Al₂Cu [Immm, No. 71] by DFT (PBEsol) -> density of states within about 0.2 eV of the Fermi energy 0.357 states/eV per atom
TiZnTe₄(100) surface [P2/m, No. 10], film thickness 17.7 Å by DFT (PBEsol) -> density of states within about 0.2 eV of the Fermi energy 0.532 states/eV per atom
W(110) surface [Im3̄m, No. 229], film thickness 11.3 Å by DFT (r2SCAN) -> density of states within about 0.2 eV of the Fermi energy 0.639 states/eV per atom
Li₃Ag₂(110) surface [P4/mmm, No. 123], film thickness 8.9 Å by DFT (PBEsol) (remark: doubtful) -> density of states within about 0.2 eV of the Fermi energy 0.330 states/eV per atom
NbMoB₄(112̄0) surface [P6/mmm, No. 191], film thickness 7.7 Å by DFT (PBE) -> density of states within about 0.2 eV of the Fermi energy 0.422 states/eV per atom
SrAg₂Si₂ [I4/mmm, No. 139] by r²SCAN+D3(BJ) -> density of states within about 0.2 eV of the Fermi energy 0.286 states/eV per atom
Hf₂Ge, film with its surfaces parallel to the (101) planes, ≈8 Å thick, Hf → Li substitution at the outermost Hf sites by DFT (PBE) -> density of states within about 0.2 eV of the Fermi energy 0.785 states/eV per atom
MgCuAl₂(001) surface [Cmcm, No. 63], film thickness 7.1 Å by DFT (PBE) -> density of states within about 0.2 eV of the Fermi energy 0.499 states/eV per atom
Ca₂Au₂Pb [P4/mbm, No. 127] by DFT (PBE) -> density of states within about 0.2 eV of the Fermi energy 0.390 states/eV per atom
Y, (0001) film, about 11 Å thick, with Hf for the outermost Y by DFT (PBE) -> density of states within about 0.2 eV of the Fermi energy 2.147 states/eV per atom
TaNb₂WO₈(010) surface [Cmm2, No. 35], film thickness 10.5 Å by DFT (r2SCAN) -> density of states within about 0.2 eV of the Fermi energy 0.370 states/eV per atom
MgMnGe(100) surface [P4/nmm, No. 129], film thickness 7.8 Å by RPBE -> density of states within about 0.2 eV of the Fermi energy 0.746 states/eV per atom, spin polarization P close to the Fermi level -16.06 %, largest single-site spin moment (m_max) 3.048 μ_B
Ga₂AsCl [Pmn2₁, No. 31] by PBE+D4 (remark: doubtful: the cell's symmetry or starting geometry may have kept it from a lower structure) -> density of states within about 0.2 eV of the Fermi energy 0.044 states/eV per atom
Co2NiSi6 [I4/mmm], (100) surface, 7.5 Å film by WC -> density of states within about 0.2 eV of the Fermi energy 0.520 states/eV per atom
YPb₃(111) surface [Pm3̄m, No. 221], film thickness 11.3 Å by DFT (PBE) (remark: doubtful) -> density of states within about 0.2 eV of the Fermi energy 0.770 states/eV per atom
Ni₄InSb(112̄0) surface [P6̄m2, No. 187], film thickness 6.3 Å by DFT (PBE) -> density of states within about 0.2 eV of the Fermi energy 0.843 states/eV per atom
ScTaGe₄(110) surface [F222, No. 22], film thickness 4.4 Å by DFT (PBEsol) -> density of states within about 0.2 eV of the Fermi energy 0.618 states/eV per atom
NiTi, (010) film, about 10 Å thick, with Pt for the outermost Ni by LDA (VWN) -> density of states within about 0.2 eV of the Fermi energy 1.192 states/eV per atom
rhombohedral Sb [R-3m], (10-11) surface, 10.8 Å film by DFT (PBE) (remark: doubtful) -> density of states within about 0.2 eV of the Fermi energy 0.149 states/eV per atom
hcp Pd [P63/mmc], (0001) surface, 6.8 Å film by DFT (PBE) -> density of states within about 0.2 eV of the Fermi energy 2.375 states/eV per atom
ZrTiSi₄(110) surface [F222, No. 22], film thickness 8.5 Å by DFT (PBEsol) -> density of states within about 0.2 eV of the Fermi energy 0.611 states/eV per atom
hcp Fe [P63/mmc], (11-20) surface, 6.1 Å film by DFT (PBEsol) (remark: doubtful) -> density of states within about 0.2 eV of the Fermi energy 2.177 states/eV per atom
B2 CoAl [Pm-3m], (110) surface, 5.9 Å film by WC -> density of states within about 0.2 eV of the Fermi energy 0.809 states/eV per atom
LiTa₂S₄ [P3̄m1, No. 164], two-dimensional (2D) nanosheet, 2-layer-thick film by optB88-vdW -> density of states within about 0.2 eV of the Fermi energy 0.377 states/eV per atom